First-principles data

Within r²SCAN+D4, Ga2Cd2AuAgTe6 [P1, #1] is found to have an energy of mixing from AgCdGaTe3 and AuCdGaTe3 in the Cm structure of 0.992 meV/atom.